triclinic IrNiRh3 (P-1, triclinic); DFT-r2SCAN; formation energy: 0.02 eV per atom
monoclinic CuGa2La8 (C2/m, monoclinic); DFT-r2SCAN; formation energy: -0.29 eV per atom